Relaxed structures from a DFT study of S on Hf's site in free-standing monolayer 1T-HfS2

They can include metastable forms and reference structures, such as a clean host or a free molecule. Learned potentials proposed many of the starting structures, and made any amorphous part.

A slab (Hf35S73, charge +1, net moment 1 μB), relaxed in HSE06:
108
Lattice="21.8967 0 0 -10.9484 18.9631 0 0 0 19" pbc="T T F"
S 9.095 1.041 7.886
S 12.806 1.04 7.893
S 7.239 4.18 7.913
S 10.95 4.2 7.867
S 14.659 4.177 7.921
S -1.803 7.332 7.926
S 1.802 7.336 7.926
S 5.449 7.356 7.886
S 9.112 7.384 7.868
S 12.785 7.382 7.867
S 16.449 7.351 7.885
S -3.65 10.535 7.857
S 0.001 10.523 7.853
S 3.651 10.537 7.865
S 7.304 10.571 7.893
S 10.946 10.607 7.921
S 14.59 10.57 7.885
S -5.5 13.736 7.926
S -1.835 13.703 7.853
S 1.837 13.703 7.859
S 5.498 13.736 7.938
S -3.695 16.856 7.926
S 0.002 16.857 7.865
S 3.695 16.857 7.938
S 5.33 0.991 8.065
S 16.564 0.994 8.078
S 3.522 4.121 8.065
S 18.371 4.115 8.073
S 9.142 13.849 8.078
S 12.749 13.852 8.073
S 1.626 0.939 8.227
S 20.26 0.941 8.236
S -0.004 4.143 8.163
S -7.362 16.889 8.163
S 7.353 16.888 8.172
S 10.944 17.076 8.237
S 21.894 -0.001 9.178
Hf 7.287 0.012 9.349
Hf 10.945 0.001 9.306
Hf 9.11 3.16 9.306
Hf 12.781 3.16 9.311
Hf 3.653 6.306 9.349
Hf 7.291 6.31 9.306
Hf 10.946 6.32 9.277
Hf 14.601 6.311 9.307
Hf -1.831 9.484 9.298
Hf 1.829 9.483 9.302
Hf 5.473 9.479 9.307
Hf 9.127 9.489 9.311
Hf 12.766 9.49 9.308
Hf 16.419 9.48 9.298
Hf -3.651 12.636 9.298
Hf -0.002 12.641 9.267
Hf 3.646 12.634 9.309
Hf -1.821 15.806 9.302
Hf 1.816 15.805 9.309
Hf 14.603 0.01 9.363
Hf 5.431 3.136 9.408
Hf 16.46 3.137 9.423
Hf 18.242 6.307 9.354
Hf -0.001 6.351 9.423
Hf 7.309 12.643 9.364
Hf 14.583 12.645 9.355
Hf 10.947 12.687 9.424
Hf -5.449 15.788 9.424
Hf 5.443 15.785 9.438
Hf -1.753 3.209 9.762
Hf 1.746 3.207 9.756
Hf -9.046 15.841 9.762
Hf 9.039 15.838 9.764
Hf -7.298 18.872 9.756
Hf 7.287 18.873 9.763
S 10.944 2.106 10.733
S 9.129 5.271 10.727
S 12.764 5.273 10.729
S 7.295 8.425 10.733
S 10.948 8.418 10.729
S 14.599 8.429 10.73
S -3.656 8.455 10.744
S 3.649 8.451 10.747
S -5.455 11.571 10.744
S -1.818 11.593 10.721
S 1.807 11.592 10.727
S -0.007 14.733 10.727
S -1.805 17.899 10.747
S 7.327 2.107 10.786
S 14.562 2.108 10.797
S 5.488 5.292 10.786
S 16.405 5.297 10.792
S -0.004 8.495 10.776
S 5.449 11.569 10.755
S 9.106 11.558 10.798
S 12.789 11.559 10.793
S -3.594 14.712 10.777
S 3.582 14.711 10.787
S 1.794 17.899 10.755
S -1.847 5.413 10.932
S 1.845 5.41 10.929
S -7.184 14.657 10.932
S 7.18 14.657 10.943
S -5.341 17.857 10.929
S 5.335 17.854 10.943
S 3.693 2.133 10.989
S 18.199 2.133 11.001
S 10.946 14.695 11.001
S -0.001 2.26 11.143
S -8.992 17.833 11.143
S 8.986 17.831 11.147
